## 4H-SiC (P63mc), Sc on Si's site next to interstitial F, 4H polytype, charge -1, spin 1/2, on the quasi-cubic site of Si, about C1 symmetry, nucleus: C with 3 Si at 1.81 to 1.92 Å and 1 Sc at 2.26 Å, with the most spin
PBEsol on HSE06 geometries results
remark: this charge is never the stable one
¹³C Fermi contact term a: 39.4 MHz
dipolar ¹³C hyperfine coupling constant T (A∥ = a_iso + 2T): 40.9 MHz
atomic spin population (Voronoi partitioning): 0.437 electrons